Compound  Space group  System  Functional  Result
orthorhombic AgAuCuNbTe$_{4}$  P222  -  HSE  theoretical minimum direct band gap 1.870 eV; hole effective mass (harmonic mean over directions) 0.447 m0
Mg2Cd4TeSSe4  C2/m  -  HSE  theoretical minimum direct band gap 0.421 eV
RuO4  I-42m  -  HSE06+D3  theoretical minimum direct band gap 4.012 eV
rhombohedral Na$_{2}$SrPbCl$_{6}$  R3  under +1.12% shear between [11$\bar{2}$0] and [1$\bar{1}$00]  DFT-LDA  theoretical minimum direct band gap 4.136 eV
Pb2Cd2SSe3  R3m  on the lattice of Sn2Cd2SSe3  HSEsol  theoretical minimum direct band gap 1.058 eV
NaScGeBr3Cl3  P1  -  LAK  theoretical minimum direct band gap 3.198 eV
trigonal InGa$_{3}$Te$_{3}$Se  P3m1  ε$_{biax}$ = -1.5% in the (0001) plane  DSH  theoretical minimum direct band gap 1.900 eV
monoclinic LiHF  C2/m  -  HSE  theoretical minimum direct band gap 9.372 eV
Pb2In2O5  P4/mmm  -  DD-PBE0+SOC  theoretical minimum direct band gap 1.606 eV
MgLa2ZrO6  R-3  on the lattice of MgLa2TiO6  B3LYP  theoretical minimum direct band gap 6.578 eV
monoclinic Sr$_{4}$ZnCdBi$_{4}$  Cm  -  PBE0  theoretical minimum direct band gap 0.930 eV
Zn8SeTe7  P3m1  -  r2SCAN+rVV10  theoretical minimum direct band gap 1.200 eV